1. CdZn3O4 (R3m), -1.5% biaxial strain in the (0001) plane: MACE-MPA-0+D3(BJ) (machine-learned potential) V/N 13 A^3/atom
2. monoclinic Sn3Ge2SiN8 (Pm, monoclinic), +2% biaxial strain in the (001) plane: DFT-PBEsol E(ε) − E(0) 7.833 meV atom⁻¹, mean in-plane stress (negative in compression) 4.524 GPa
3. monoclinic ordered Ge0.25Si0.75 (C2/m, monoclinic): HSE06@PBE calculated Eg 1.1 eV
4. MnFeNi2 (Pmmm), +2% biaxial strain in the (100) plane, other dimensions held: RPBE magnetic moment 1.9 μB per atom